Calculated properties

γ-disodium molybdate, neutral O_i defect, 28-atom cell
functional: HSE
maximum displacement of a host atom from its unrelaxed position: 0.685 angstrom

Ti2HgBr4 (C2/m)
functional: r²SCAN
G_VRH: 9.04 GPa
E_Hill: 22.42 GPa
Poisson's ratio (Voigt–Reuss–Hill average): 0.240
longitudinal sound velocity vl (polycrystalline): 2.309 km s⁻¹
transverse acoustic velocity vT in polycrystalline form: 1.350 km s⁻¹

(110)-oriented Zr5VRu4 surface (P4/mmm), 9.1 Å film
functional: MACE-MPA-0 (machine-learned potential)
surface energy γ: 1.81 J/m^2

Bi4Se3O4 (Amm2)
functional: HSE
calculated energy gap: 1.29 eV

(100)-oriented Fe2PtNi surface (I-4m2), 5.5 Å film
functional: r²SCAN
remark: doubtful: it includes the strain energy of another functional's geometry
surface energy γ: 2.32 J/m^2

Ta2PdC (R-3m), neutral Pd_Ta defect, 28-atom cell, from the pure elements
functional: MS1
remark: doubtful: it includes the strain energy of another functional's geometry
formation enthalpy: 1.72 eV

Y3ScO6 (R-3), Ag_Y defect, 1 in 12
functional: HSE
substitutional energy: 11.14 eV

K2N2F (P-1), P_N defect, 1 in 14
functional: PET-MAD-S 1.6 (machine-learned potential)
substitutional energy: 0.59 eV

anti-bixbyite trimagnesium dinitride
functional: HISS
calculated widest band gap in the vicinity of the Fermi level: 3.670 eV
calculated occupied-unoccupied gap: 3.670 eV
measured: band gap 2.8 eV (anti-bixbyite)

(101)-oriented AgCu9 surface (P4/mmm), 5.1 Å film
functional: HSEsol
remark: doubtful: it includes the strain energy of another functional's geometry
surface energy γ: 1.65 J/m^2

TiNbSi (Ima2)
functional: mBEEF
calculated energy gap: 0.00 eV

CoCl3 (cobaltic chloride) (C2/m), 2D form, 1 layer
functional: HISS
remark: doubtful
electron band mass: 2.88 m0

CuBiSeTe, neutral Se_Cu defect in a sheet, 32-atom cell
functional: GGA-PBEsol
remark: doubtful
vacuum work function: 4.73 eV

L12 Fe3Ga, Pb_Ga defect, 1 in 8
functional: r²SCAN
substitutional energy: 2.27 eV

CsInF3 (R-3), Cl_F defect, 1 in 18
functional: GGA-PBEsol
calculated widest band gap in the vicinity of the Fermi level: 2.824 eV
calculated occupied-unoccupied gap: 2.824 eV

Mo4CoGaSe8 (F-43m)
functional: PET-OMat-S (machine-learned potential)
cell volume per atom: 20.4 A^3/atom